## TiN in Fm3̄m, periodically ordered alloy containing 1 Si_Ti per 8 Ti lattice sites, neutral Ti7SiN8 cell of symmetry Fm-3m, in tension along [100], other stresses relaxed
r²SCAN results
remark: past the peak, where the crystal may have given way
volume change (at 14.1% tensile strain): 9.0 %

## Co in Fm-3m, in tension along [100], other stresses relaxed
GGA-PBEsol results
remark: past the first instability in PBEsol
volume change (at 45% tensile strain): 25.1 %
volume change (at 47.5% tensile strain): 26.9 %

## ZrAl3 in I4/mmm, D023 structure, in shear on (010) along [100], other stresses relaxed
r²SCAN results
volume change (at 21% shear strain): 4.4 %
volume change (at 24.5% shear strain): 5.7 %
volume change (at 28% shear strain): 7.1 %
volume change (at 29.8% shear strain): 7.8 %
volume change (at 31.5% shear strain): 8.4 %

## PtAl2 in Fm-3m, fluorite-type structure, under a constant hydrostatic pressure of 4 GPa, in tension along [100], other stresses relaxed, stress and strain counted from the hydrostatic state
r²SCAN results
remark: past the first instability in r2SCAN
volume change (at 10% tensile strain): 1.7 %
volume change (at 12.5% tensile strain): 2.0 %
volume change (at 15% tensile strain): 2.4 %
volume change (at 17.5% tensile strain): 2.8 %
volume change (at 20% tensile strain): 3.2 %
volume change (at 22.5% tensile strain): 3.8 %

## IrSi in Pnma, MnP-type structure, axes b < a < c, in shear on (101) along [010], other stresses relaxed
r²SCAN results
remark: past the first instability in r2SCAN
volume change (at 17.5% shear strain): 2.5 %
volume change (at 21% shear strain): 3.7 %

## Cu in Fm3̄m, periodically ordered alloy containing 1 Ru_Cu per 16 Cu lattice sites, neutral Cu15Ru cell of symmetry Im-3m, in tension along [110], other stresses relaxed
r²SCAN results
remark: run without spin, though a magnetic state lies lower at the highest stress
volume change (at 1% tensile strain): 0.3 %
volume change (at 2.5% tensile strain): 0.7 %
volume change (at 5% tensile strain): 1.2 %
volume change (at 6.2% tensile strain): 1.3 %
volume change (at 6.8% tensile strain): 1.4 %
volume change (at 7.5% tensile strain): 1.4 %

## TiO2 in P42/mnm, rutile-type structure, in shear on (010) along [001], other stresses relaxed
r²SCAN results
remark: past the first instability in r2SCAN
volume change (at 3.5% shear strain): 0.0 %
volume change (at 7% shear strain): 0.1 %
volume change (at 10.5% shear strain): 0.3 %
volume change (at 14% shear strain): 0.5 %
volume change (at 17.5% shear strain): 0.7 %
volume change (at 21% shear strain): 1.0 %

## ScN in Fm3̄m, in tension along [100], other stresses relaxed
r²SCAN results
remark: past the first instability in r2SCAN
volume change (at 5% tensile strain): 3.0 %
volume change (at 7.5% tensile strain): 4.6 %
volume change (at 10% tensile strain): 6.3 %
volume change (at 12.5% tensile strain): 8.0 %
volume change (at 15% tensile strain): 9.8 %
volume change (at 17.5% tensile strain): 11.6 %

## WSe₂ in P6₃/mmc, 2H polytype, in tension along [10-10], other stresses relaxed
r2SCAN+rVV10 results
volume change (at 15% tensile strain): 8.9 %
volume change (at 17.5% tensile strain): 10.5 %
volume change (at 20% tensile strain): 12.0 %
volume change (at 22.5% tensile strain): 13.4 %
volume change (at 25% tensile strain): 14.7 %
volume change (at 27.5% tensile strain): 16.3 %

## ZrN in Fm3̄m, under a constant hydrostatic tension of 2 GPa, in tension along [111], other stresses relaxed, stress and strain counted from the hydrostatic state
r²SCAN results
remark: past the first instability in r2SCAN
volume change (at 50% tensile strain): 36.8 %

## SrF₂ in Fm3̄m, fluorite-type structure, in tension along [100], other stresses relaxed
r²SCAN results
volume change (at 1% tensile strain): 0.5 %
volume change (at 2.5% tensile strain): 1.1 %
volume change (at 5% tensile strain): 2.3 %
volume change (at 7.5% tensile strain): 3.5 %
volume change (at 10% tensile strain): 4.8 %
volume change (at 12.5% tensile strain): 6.2 %

## Ag in Fm3̄m, in tension along [111], other stresses relaxed
r²SCAN results
remark: past the first instability in r2SCAN
volume change (at 10% tensile strain): 5.4 %
volume change (at 12.5% tensile strain): 7.0 %
volume change (at 15% tensile strain): 8.7 %
volume change (at 17.5% tensile strain): 10.6 %
volume change (at 20% tensile strain): 12.4 %
volume change (at 21.3% tensile strain): 13.4 %

## MgAl₂O₄ in Fd3̄m, spinel structure, in shear on (111) along [1-10], other stresses relaxed
r²SCAN results
remark: past the first instability in r2SCAN
volume change (at 45.5% shear strain): 0.3 %

## GaSb in F-43m, in tension along [100], other stresses relaxed
r²SCAN results
volume change (at 1% tensile strain): 0.4 %
volume change (at 2.5% tensile strain): 1.0 %
volume change (at 5% tensile strain): 2.2 %
volume change (at 7.5% tensile strain): 3.5 %
volume change (at 10% tensile strain): 4.8 %
volume change (at 12.5% tensile strain): 6.3 %

## MoSi₂ in P6₂22, C40 structure, in tension along [0001], other stresses relaxed
r²SCAN results
remark: treated as a metal, though r2SCAN gives it a small gap
volume change (at 1% tensile strain): 0.5 %
volume change (at 2.5% tensile strain): 1.3 %
volume change (at 5% tensile strain): 2.7 %
volume change (at 7.5% tensile strain): 4.1 %
volume change (at 10% tensile strain): 5.6 %
volume change (at 12.5% tensile strain): 7.2 %

## GaS in P6₃/mmc, β-GaS-type structure, in tension along [0001], other stresses relaxed
r2SCAN+rVV10 results
remark: the structure may change to another form before the highest stress
volume change (at 10% tensile strain): 9.5 %
volume change (at 12.5% tensile strain): 12.0 %

## Ge in Fd-3m, ordered alloy with Zn on 1 of 16 Ge sites, neutral Ge15Zn cell of symmetry F-43m, in shear on (111) along [11-2], other stresses relaxed
r²SCAN results
volume change (at 1.4% shear strain): 0.0 %
volume change (at 3.5% shear strain): 0.0 %
volume change (at 7% shear strain): -0.1 %
volume change (at 10.5% shear strain): -0.2 %
volume change (at 14% shear strain): -0.4 %
volume change (at 17.5% shear strain): -0.6 %

## Be in P6₃/mmc, in shear on (0001) along [2-1-10], other stresses relaxed
r²SCAN results
volume change (at 1.4% shear strain): 0.0 %
volume change (at 3.5% shear strain): 0.1 %
volume change (at 7% shear strain): 0.2 %
volume change (at 10.5% shear strain): 0.3 %
volume change (at 14% shear strain): 0.5 %
volume change (at 15.8% shear strain): 0.6 %

## WC in P6̄m2, WC-type structure, under a constant hydrostatic pressure of 8 GPa, in tension along [2-1-10], other stresses relaxed, stress and strain counted from the hydrostatic state
r²SCAN results
volume change (at 30% tensile strain): 8.3 %